## a shorted capacitor of wurtzite Al0.67Sc0.33N (0001) between Ti-ended TiN(111) electrodes, 8 cation planes thick, ordered alloy with zigzag chains of the rarer cation, rock-salt TiN strained to fit the film, abrupt single-domain model, with Mo in place of the metal of the electrode's first plane at its top interface, polarized toward the top interface, planes counted from the interface that the polarization points away from
r2SCAN+rVV10 results
remark: not checked against measurements; the electrode is strained by up to 5.6%
out-of-plane polar cation-anion offset in cation plane 7: 0.54 Å
out-of-plane polar cation-anion offset in cation plane 8: 0.58 Å

## orthorhombic (Pca2_1) Hf0.5Zr0.5O2(001) ferroelectric capacitor with Ti-terminated TiN(111) electrodes at zero bias, 8 cation planes thick, ordered alloy, rock-salt TiN strained to fit the film, abrupt single-domain model, polarization counted from cubic fluorite, with Nb in place of all the outermost cations and 1/2 O added for each outermost cation at its top interface, polarized away from the top interface, planes counted from the interface that the polarization points away from
r2SCAN+rVV10 results
remark: not checked against measurements; the film became distorted at an interface
out-of-plane polar cation-anion offset in cation plane 7: 0.15 Å

## wurtzite Al0.67Sc0.33N(0001) capacitor with short-circuited Pt(111) electrodes, 8 cation planes thick, ordered alloy with zigzag chains of the rarer cation, fcc Pt strained to fit the film, abrupt single-domain model, with W in place of the metal of the electrode's first plane at its top interface, polarized toward the top interface, planes counted from the interface that the polarization points away from
r2SCAN+rVV10 results
remark: not checked against measurements; an electrode reconstructed
out-of-plane polar cation-anion offset in cation plane 7: 0.49 Å
out-of-plane polar cation-anion offset in cation plane 8: 0.54 Å

## wurtzite Al0.75Y0.25N(0001) sandwiched between short-circuited B-terminated ZrB2(0001) electrodes, N = 8 cation planes, zigzag-chain ordering of the minority cation, ZrB2 (AlB2 type) strained to the film, sharp interfaces, monodomain, planes counted along P
r2SCAN+rVV10 results
remark: not checked against measurements; the electrode is strained by up to 5.6%
out-of-plane polar cation-anion offset in cation plane 7: 0.59 Å
out-of-plane polar cation-anion offset in cation plane 8: 0.61 Å

## wurtzite Al0.67Sc0.33N(0001) capacitor with short-circuited Mo(110) electrodes, 8 cation planes thick, ordered alloy with zigzag chains of the rarer cation, bcc Mo strained to fit the film, single domain, with In in place of all the outermost cations at its top interface, polarized away from the top interface, planes counted from the interface that the polarization points away from
r2SCAN+rVV10 results
remark: not checked against measurements; an interface reacted
out-of-plane polar cation-anion offset in cation plane 7: 0.49 Å
out-of-plane polar cation-anion offset in cation plane 8: 0.53 Å

## wurtzite-phase Al0.75Y0.25N (0001) layer between two grounded N-terminated ZrN (111) contacts, 8 cation planes thick, ordered alloy (minority cations in zigzag chains), epitaxially strained rock-salt ZrN, single polar domain, cation planes indexed along the polarization direction
r2SCAN+rVV10 results
remark: not checked against measurements; an electrode reconstructed; an interface reacted
out-of-plane polar cation-anion offset in cation plane 7: 0.54 Å
out-of-plane polar cation-anion offset in cation plane 8: 0.56 Å